First-principles data

Formula	System	Method	Remark	Result
short-circuited TiN(111)/Hf0.5Zr0.5O2(001)/TiN(111) capacitor with a polar Pca2_1 film and Ti-terminated electrodes	8 cation planes thick, ordered alloy, rock-salt TiN strained to fit the film, abrupt single-domain model, polarization counted from cubic fluorite, polarized from bottom to top, with one added O atom in the top electrode, one per 79 Å², neutral cell	PBEsol on r2SCAN+rVV10 geometries	not checked against measurements; an electrode reconstructed; the defect may be spread over several sites; the film became distorted at an interface	formation energy of the added O (relative to O2 at 0 K, uncorrected) -4.67 eV
a shorted capacitor of polar (Pca21) Hf0.5Zr0.5O2 (001) between W(110) electrodes	8 cation planes thick, ordered alloy, bcc W strained to fit the film, abrupt single-domain model, polarization counted from cubic fluorite, polarized from bottom to top, with one added O atom between cation planes 7 and 8 from the bottom, one per 79 Å², neutral cell	r2SCAN+rVV10	not checked against measurements	formation energy of the added O (relative to O2 at 0 K, uncorrected) -2.64 eV; number of electrons that the defect gives the bottom electrode's own atoms (Bader) -0.08; number of electrons that the defect gives the top electrode's own atoms (Bader) -0.59; Bader charge of the added O -1.27 e